4H-SiC (P6₃mc, No. 186), sulfur incorporated on the carbon sublattice neighboring a nitrogen interstitial defect, 4H polytype, charge -1, Cs symmetry | PBEsol at r2SCAN's lattice | mean N–Si distance (defect N to 4 Si neighbours): 1.785 Å